| compound | symmetry | case | functional | ground-state Bader charge of O [e] | shift in the QTAIM atomic charge of O from its value in the defect-free crystal [e] |
|---|---|---|---|---|---|
| monoclinic HfO2 | No. 14 | pair made of an aluminum-on-hafnium substitution and a tungsten-on-hafnium substitution, charge +1, atom: O with 1 W at 1.90 Å, 2 Hf at 2.14 to 2.20 Å and 1 O at 2.42 Å, 1.9 Å from the defect | r2SCAN meta-GGA | -1.17 | 0.18 |